Computed values

[PBE0-D3(BJ)/SMD//B3LYP-D4] the aqueous cleavage of the Si-N bond of Si(NH2)2(OH)-NH2 (a cluster model of silicon nitride) by water (helped by NH3), 3 further explicit waters, etchant at 1 mol/L, direct path with no adduct (remark: this method missed its lab check; ωB97M-V's Si-N barriers are far below those from measured etch rates): Gibbs energy barrier at 25 °C (largest rise from the reactants or any minimum reached first) = 55.4 kJ/mol, log10 of the Eyring rate per bond in s⁻¹ (25 °C, 1 mol/L of etchant) = 3.1